Calculated properties

Q: What does transition-state theory on optB88-vdW//r2SCAN+rVV10 give for the reaction MoO2Cl2 → MoO2Cl* + Cl* at a full inhibitor layer of phenylphosphonic acid (bound by PhPO3H2 → PC6H6O3* + ½ H2; 2.0 per nm²) on clean Mo(110) surface (1.54 nm² cell, gas at 10 Pa) (remark: not checked against measurements; an unconfirmed saddle; other bonds change too; with estimated vibrations)?
A: The Arrhenius activation energy of the reaction from the adsorbed state (400 °C) is 1.15 eV, the log10 of the rate constant of the reaction from the adsorbed state in s⁻¹ (400 °C) is 4.6, the log10 of the reverse rate constant in s⁻¹ (400 °C) is 10.1 and the log10 of the forward rate per site in s⁻¹, ignoring the reverse reaction (400 °C) is 4.0.

Q: What does transition-state theory on rev-vdW-DF2//r2SCAN+rVV10 give for the reaction [C5H7O2]* + CoCp(CO)2 → [C5H7O2]Co(C5H5)(CO)* + CO (CoCp(CO)2 = dicarbonyl(cyclopentadienyl)cobalt) at a full inhibitor layer of acetylacetone (enol) (bound by Hacac → C5H7O2* + ½ H2; 2.7 per nm²) on clean Co(0001) surface (1.47 nm² cell, gas at 10 Pa) (remark: not checked against measurements; a higher saddle may lie on the way; no saddle was found; the products lie above the transition state; with estimated vibrations)?
A: The log10 of the net rate per site in s⁻¹, ignoring competing reactions (150 °C) is -20.4, the log10 of the net rate per site in s⁻¹, ignoring competing reactions (250 °C) is -16.7 and the log10 of the net rate per site in s⁻¹, ignoring competing reactions (350 °C) is -14.2.

Q: What does transition-state theory on ωB97M-V//r2SCAN+rVV10 give for H2 adsorbed on methylated amorphous SiO2 (a model of SiOCH), with 2.8 Si-CH3 and 1.4 OH per nm², carrying the product of O-H* + Mo(MeCp)(CO)2(NO) → O-Mo(CO)2(NO)* + MeCpH (1.45 nm² cell, gas at 10 Pa) (remark: not checked against measurements; one patch of a glass that a learned potential made; the slab may have a lower form)?
A: The log10 of the equilibrium fractional coverage by the intact molecule, ignoring reactions (250 °C) is -9.5.

Task: estimate the transition-state theory on r2SCAN+rVV10 result for the reaction Hf(NMe2)4 → HfC8H24N4(H)* (in which the surface's O-H bond parts, with what it took from the surface in brackets; Hf(NMe2)4 = tetrakis(dimethylamido)hafnium) at a full inhibitor layer of HCOOH (bound by HCOOH + OH* → CHO2* + H2O; 6.7 per nm²), less one molecule per cell, on amorphous HfO2 with 6.7 OH per 100 Å² of surface (1.19 nm² cell, gas at 10 Pa) (remark: not checked against measurements; an unconfirmed saddle; one patch of a glass that a learned potential made; the product can fall back, so it assumes a further step that takes 1 s; with estimated vibrations).
Answer: log10 of the net rate per site in s⁻¹, ignoring competing reactions (150 °C) -10.5, log10 of the net rate per site in s⁻¹, ignoring competing reactions (250 °C) -12.5 and log10 of the net rate per site in s⁻¹, ignoring competing reactions (350 °C) -13.8

Task: estimate the optB88-vdW//r2SCAN+rVV10 result for the reaction MoCp2H2 → MoH(C5H5)2* + H* (MoCp2H2 = bis(cyclopentadienyl)dihydridomolybdenum) at a full inhibitor layer of butanethiol (bound by BuSH → C4H9S* + ½ H2; 6.1 per nm²) on clean W(110) surface (1.48 nm² cell) (remark: not checked against measurements; from a constrained structure, not a true saddle; other bonds change too; the inhibitors move aside, over an unknown barrier).
Answer: transition-state energy (relative to the separated reactants) 7.43 eV, activation barrier (from the adsorbed state) 7.93 eV and shift of the transition-state energy by the inhibitor (inhibited less uninhibited surface, each at its best site) 11.69 eV

Task: estimate the rev-vdW-DF2//r2SCAN+rVV10 result for the reaction C4H10O3P* + H2O → BuPO3H2 + OH* at a full inhibitor layer of butylphosphonic acid (bound by BuPO3H2 → PC4H10O3* + ½ H2; 5.2 per nm²) on bare TaN(100) (cubic, distorted) (1.54 nm² cell) (remark: r2SCAN+rVV10 missed its lab check on layers' densities and losses; a structure isn't fully relaxed; its electronic state is in doubt; other bonds change too; the ideal slab's distortion is peculiar to this cell; the reference surface relaxed to a lower form).
Answer: reaction energy (from the separated reactants to the separated products) 2.45 eV and desorption energy of the gaseous product 2.32 eV

Task: estimate the transition-state theory on r2SCAN+rVV10 result for the reaction [C4H11O3Si]H* + HfCp(NMe2)3 → [C4H11O3Si]Hf(C5H5)(NMe2)2* + HNMe2 (HfCp(NMe2)3 = (cyclopentadienyl)tris(dimethylamido)hafnium) at a full inhibitor layer of butyltrihydroxysilane (bound by Si(nBu)(OH)3 → SiC4H11O3* + ½ H2; 5.4 per nm²), less one molecule per cell, on clean Cu(111) surface (1.48 nm² cell, gas at 10 Pa) (remark: not checked against measurements; from a constrained structure, not a true saddle; the final products' energy is unknown; the reference layer relaxed to a lower form; with estimated vibrations).
Answer: log10 of the net rate per site in s⁻¹, ignoring competing reactions (150 °C) -27.7, log10 of the net rate per site in s⁻¹, ignoring competing reactions (250 °C) -22.9 and log10 of the net rate per site in s⁻¹, ignoring competing reactions (350 °C) -19.6

Task: estimate the optB88-vdW//r2SCAN+rVV10 result for the reaction GeCl4 → GeCl3* + Cl* (opening one of the surface's Si-Ge bonds) on 2×1 reconstruction of the Si0.5Ge0.5 (100) surface terminated with one hydrogen per dimerized atom (1.22 nm² cell) (remark: r2SCAN+rVV10 missed its lab check on barriers; a lower path may exist; one random arrangement of the alloy; other bonds change too).
Answer: activation barrier (from the adsorbed state) 1.19 eV and transition-state energy (relative to the separated reactants) 0.73 eV

Q: What does r2SCAN+rVV10 give for the reaction MoOF3* + H2 → MoHOF2* + HF on disordered RuO2 layer on Ru(0001), with 3.8 OH per nm² (a model of ruthenium's native oxide), carrying the product of O-H* + MoOF4 → O-MoOF3* + HF (1.57 nm² cell) (remark: one patch of a glass that a learned potential made)?
A: The length of the new Mo-H bond in the product is 1.70 Å.

Task: estimate the optB88-vdW//r2SCAN+rVV10 result for the reaction Ru(tmm)(CO)3 → Ru(tmm)(CO)2* + CO* (Ru(tmm)(CO)3 = tricarbonyl(trimethylenemethane)ruthenium) on clean TiC(100) surface (1.21 nm² cell) (remark: r2SCAN+rVV10 missed its lab check on barriers; a lower, reacted state exists).
Answer: activation barrier (from the adsorbed state) 0.76 eV

Task: estimate the rev-vdW-DF2//r2SCAN+rVV10 result for the reaction O-H* + Ru(EtCp)(dmpd) → O-Ru(dmpd)* + EtCpH (Ru(EtCp)(dmpd) = (2,4-dimethylpentadienyl)(ethylcyclopentadienyl)ruthenium) on a-WO3 with 4.1 OH/nm² (W native oxide model) (1.46 nm² cell) (remark: not checked against measurements; one patch of a glass that a learned potential made).
Answer: reaction energy (from the separated reactants to the adsorbed products) -0.37 eV, reaction energy (from the separated reactants to the separated products) 0.34 eV and desorption energy of the gaseous product 0.71 eV

Task: estimate the transition-state theory on rev-vdW-DF2//r2SCAN+rVV10 result for the reaction Hf(MeCp)2Me(OMe) → Hf(MeCp)2(OMe)* + Me* (opening one of the surface's Si-N bonds; Hf(MeCp)2Me(OMe) = methoxo(methyl)bis(methylcyclopentadienyl)hafnium) on a-Si3N4 surface at coverages of 4.3 nm⁻² for F and 4.3 nm⁻² for NH (1.16 nm² cell, gas at 10 Pa) (remark: this method missed its lab check on sticking probabilities; its edge-sharing tetrahedra may be unusually reactive; one patch of a glass that a learned potential made; the product can fall back, so it assumes a further step that takes 1 s; the saddle may be that of another motion; the slab has a lower form; with estimated vibrations).
Answer: log10 of the net rate per site in s⁻¹, ignoring competing reactions (150 °C) -9.3, log10 of the net rate per site in s⁻¹, ignoring competing reactions (250 °C) -8.4, log10 of the net rate per site in s⁻¹, ignoring competing reactions (350 °C) -9.1 and log10 of the net rate per site in s⁻¹, ignoring competing reactions (450 °C) -10.2

Task: estimate the r2SCAN+rVV10 result for the reaction Ru(acac)3 → Ru(acac)2* + acac* (Ru(acac)3 = tris(acetylacetonato)ruthenium) at a full inhibitor layer of aniline (bound by aniline → C6H6N* + ½ H2; 1.9 per nm²), less one molecule per cell, on clean Ru(0001) surface (1.57 nm² cell).
Answer: reacting Ru-O distance at the transition state (shortest of 3) 2.12 Å, reacting Ru-O distance at the transition state (longest of 3) 2.91 Å and reacting Ru-Ru distance at the transition state 2.55 Å

Task: estimate the transition-state theory on optB88-vdW//r2SCAN+rVV10 result for the reaction [C2H3O2]* + HfCl4 → Cl* + [C2H3O2]HfCl3* at a full inhibitor layer of acetic acid (bound by AcOH + OH* → C2H3O2* + H2O; 4.5 per nm²), less one molecule per cell, on hydroxylated m-ZrO2(-111) with 4.5 bridging OH/nm² (1.33 nm² cell, gas at 10 Pa) (remark: not checked against measurements; a higher saddle may lie on the way; an unconfirmed saddle; in the adsorbed product the ligand only bridges to the surface; with estimated vibrations).
Answer: log10 of the reverse rate constant in s⁻¹ (250 °C) 7.8

Task: estimate the r2SCAN+rVV10 result for tetrakis(dimethylamido)hafnium adsorbed on a full inhibitor layer of (dimethylamino)trimethylsilane (bound by SiMe3(NMe2) + H* → SiC3H9* + C2H7N; 3.4 per nm²), less one molecule per cell, on Si(100)-(2×1), with one OH and one H on each dimer, and every OH on the same side of the row (1.18 nm² cell) (remark: not checked against measurements).
Answer: molecular adsorption energy (negative if bound) -0.83 eV

Task: estimate the transition-state theory on rev-vdW-DF2//r2SCAN+rVV10 result for tetrakis(dimethylamido)hafnium adsorbed on clean (010) surface of orthorhombic NiSi (Pnma, b < a and b < c) (1.13 nm² cell) (remark: not checked against measurements; crowded by its periodic images; the slab has a lower form).
Answer: Arrhenius activation energy of molecular desorption (250 °C) 2.88 eV, log10 of the rate constant of molecular desorption in s⁻¹ (150 °C) -9.8, log10 of the rate constant of molecular desorption in s⁻¹ (250 °C) -3.2, log10 of the rate constant of molecular desorption in s⁻¹ (350 °C) 1.2 and log10 of the rate constant of molecular desorption in s⁻¹ (450 °C) 4.4

Task: estimate the rev-vdW-DF2//r2SCAN+rVV10 result for Mo(CO)6 adsorbed on a full inhibitor layer of butanethiol (bound by BuSH → C4H9S* + ½ H2; 5.6 per nm²) on clean TiN(100) surface (1.78 nm² cell) (remark: not checked against measurements; its electronic state is in doubt; the reference layer relaxed to a lower form).
Answer: molecular adsorption energy (negative if bound) -0.25 eV

Q: What does transition-state theory on HSE06-D3(BJ)//r2SCAN+rVV10 (no better than guessing on published processes) give for the initial uptake of bis(cyclopentadienyl)nickel with no inhibitor on Si(100)-(2×1):H with one H per dimer atom versus amorphous SiO2 with 4.1 OH nm⁻² (precursor at 10 Pa) (remark: r2SCAN+rVV10 missed its lab check on sticking probabilities; first steps on ideal surfaces, not a film's selectivity; one patch of a glass that a learned potential made; the slab has a lower form; this approach missed its lab check on selectivity)?
A: The log10 of the uptake rate on H-terminated Si over that on SiO2 (150 °C) is -7.9, the log10 of the uptake rate on H-terminated Si over that on SiO2 (250 °C) is -6.5 and the log10 of the uptake rate on H-terminated Si over that on SiO2 (350 °C) is -5.6.

Task: estimate the r2SCAN+rVV10 result for the reaction Ru(PhEt)(Et-chd) → Ru(PhEt)* + Et-chd (Ru(PhEt)(Et-chd) = (1-ethyl-1,4-cyclohexadiene)(ethylbenzene)ruthenium) on amorphous Si2N2O functionalized with NH2 at 1.7/nm², OH at 3.4/nm² and NH at 3.4/nm² (1.18 nm² cell) (remark: this method missed its lab check on barriers; a lower path may exist; from a constrained structure, not a true saddle; its edge-sharing tetrahedra may be unusually reactive; one patch of a glass that a learned potential made; the slab has a lower form).
Answer: activation barrier (from the adsorbed state) 2.65 eV and transition-state energy (relative to the separated reactants) 1.67 eV

Task: estimate the transition-state theory on optB88-vdW//r2SCAN+rVV10 result for the reaction Ru(dmbd)(CO)2* + H2 → RuH(CO)2(dmbd·H)* on wurtzite CoO(0001) with 5.7 bridging OH per nm² (a model of cobalt's native oxide), carrying the product of Ru(dmbd)(CO)3 → Ru(dmbd)(CO)2* + CO (1.40 nm² cell, gas at 10 Pa) (remark: not checked against measurements; the product can fall back, so it assumes a further step that takes 1 s; this method nearly closes the oxide's gap).
Answer: log10 of the net rate per site in s⁻¹, ignoring competing reactions (150 °C) -15.1, log10 of the net rate per site in s⁻¹, ignoring competing reactions (250 °C) -11.7, log10 of the net rate per site in s⁻¹, ignoring competing reactions (350 °C) -9.5 and log10 of the net rate per site in s⁻¹, ignoring competing reactions (450 °C) -8.7

Task: estimate the optB88-vdW//r2SCAN+rVV10 result for the reaction O-H* + MoO2(acac)2 → O-MoO2(acac)* + Hacac (MoO2(acac)2 = bis(acetylacetonato)dioxomolybdenum) on Cu2O(100) with a bridging OH density of 5.6 nm⁻², as a model of the native oxide on Cu (1.43 nm² cell) (remark: r2SCAN+rVV10 missed its lab check on barriers; a lower path may exist; crowded by its periodic images; the saddle covers only part of the step).
Answer: activation barrier (from the adsorbed state) 0.55 eV and transition-state energy (relative to the separated reactants) -0.95 eV